DFT results

* Al(C<sub>2</sub>H<sub>5</sub>)<sub>2</sub>I* → Al(C<sub>2</sub>H<sub>5</sub>)<sub>2</sub>* + I* on Al/Cu-terminated θ-CuAl<sub>2</sub>(101): harmonic transition-state theory on rev-vdW-DF2 (remark: this method missed its lab check on barriers; a bond is so stretched that an adsorbate may be little more than its pieces; no saddle was found on the path) log10(k<sub>1</sub>/s⁻¹), forward step, T = 200 °C 11.9, log10(k<sub>1</sub>/s⁻¹), forward step, T = 300 °C 12.2, log10(k<sub>1</sub>/s⁻¹), forward step, T = 400 °C 12.4
* reaction Ru(Me-amd)2(CO)2* → Ru(Me-amd)(CO)2* + Me-amd* on Ru(10-15) precovered with 17.7 Si per nm², 1.69 nm² cell, Me-amd: N,N'-dimethylacetamidinate: harmonic transition-state theory on optB88-vdW//rev-vdW-DF2 (remark: the same calculation in rev-vdW-DF2 missed its lab check on clean surfaces' barriers; the surface itself rearranges; the layer is metastable; DFT didn't follow the whole path) log10(k<sub>1</sub>/s⁻¹), forward step, T = 200 °C 8.3, log10(k<sub>1</sub>/s⁻¹), forward step, T = 300 °C 8.9, log10(k<sub>1</sub>/s⁻¹), forward step, T = 400 °C 9.4, common logarithm of the reaction probability per molecule striking the surface from the gas at 300 °C 0.0
* H atom transfer from adsorbed CH<sub>2</sub>NH to the Al-terminated Ni<sub>2</sub>Al<sub>3</sub>(10-11) surface, leaving CH<sub>2</sub>N*: harmonic transition-state theory on RPBE//rev-vdW-DF2 (remark: the surface itself rearranges) log10(k<sub>1</sub>/s⁻¹), forward step, T = 200 °C -3.0, log10(k<sub>1</sub>/s⁻¹), forward step, T = 300 °C -0.2, log10(k<sub>1</sub>/s⁻¹), forward step, T = 400 °C 1.9, log10 of the backward rate constant in site⁻¹ s⁻¹ at 300 °C and unit coverages -1.1, common logarithm of the reaction probability per molecule striking the surface from the gas at 300 °C -0.8
* SiHOCH(CH<sub>3</sub>)<sub>2</sub>* dissociation into CH<sub>3</sub>CH(CH<sub>3</sub>)O* and SiH* on the Si/Ti-terminated Ti<sub>5</sub>Si<sub>3</sub>(0001) surface: harmonic transition-state theory on RPBE//rev-vdW-DF2 (remark: the program warned about an electronic state; the barrier may be too low, as DFT didn't follow the whole path) log10(k<sub>1</sub>/s⁻¹), forward step, T = 200 °C 10.3, log10(k<sub>1</sub>/s⁻¹), forward step, T = 300 °C 10.8, log10(k<sub>1</sub>/s⁻¹), forward step, T = 400 °C 11.2, log10 of the backward rate constant in site⁻¹ s⁻¹ at 300 °C and unit coverages 5.2
* reaction Hf(MeCp)2(NH3)* → Hf(MeCp)(NH3)* + (MeCp)* on Hf/N-terminated HfN(100): harmonic transition-state theory on rev-vdW-DF2 (remark: this method missed its lab check on barriers) log10(k<sub>1</sub>/s⁻¹), forward step, T = 200 °C 7.4, log10(k<sub>1</sub>/s⁻¹), forward step, T = 300 °C 8.7, log10(k<sub>1</sub>/s⁻¹), forward step, T = 400 °C 9.6, log10 of the backward rate constant in site⁻¹ s⁻¹ at 300 °C and unit coverages 1.1
* reaction cod* + O* → cyclo[CH<sub>2</sub>CH<sub>2</sub>CHCHCH<sub>2</sub>CHCHCH]* + OH* on Ir(100), cod: 1,5-cyclooctadiene: harmonic transition-state theory on RPBE//rev-vdW-DF2 log10(k<sub>f</sub>/s⁻¹) at 200 °C, per site at unit coverages 2.2, log10(k<sub>f</sub>/s⁻¹) at 300 °C, per site at unit coverages 4.0, log10(k<sub>f</sub>/s⁻¹) at 400 °C, per site at unit coverages 5.3, log10 of the backward rate constant in site⁻¹ s⁻¹ at 300 °C and unit coverages -1.1
* reaction Rh(EtCp)(cod)* → Rh(cyclo[C(CHCH3)CHCHCHCH])(cod)* + H* on Rh(211) precovered with 7.9 NH per nm², 1.78 nm² cell, cod: 1,5-cyclooctadiene: harmonic transition-state theory on RPBE//rev-vdW-DF2 (remark: may be too fast, as any rise to the separated fragments isn't counted; the reactant is unbound in this method, so this means little) log10(k<sub>1</sub>/s⁻¹), forward step, T = 200 °C 7.6, log10(k<sub>1</sub>/s⁻¹), forward step, T = 300 °C 8.4, log10(k<sub>1</sub>/s⁻¹), forward step, T = 400 °C 9.0
* MoOBr* dissociation to MoBr* + O* over Si-precovered, Si-terminated Mo<sub>3</sub>Si(110) (17.7 adatoms/nm²), surface cell area 1.35 nm²: harmonic transition-state theory on RPBE//rev-vdW-DF2 (remark: the surface itself rearranges; the saddle has no imaginary mode on a rigid slab; the search may have missed a lower arrangement of the layer) log10(k<sub>1</sub>/s⁻¹), forward step, T = 200 °C 5.4, log10(k<sub>1</sub>/s⁻¹), forward step, T = 300 °C 6.7, log10(k<sub>1</sub>/s⁻¹), forward step, T = 400 °C 7.5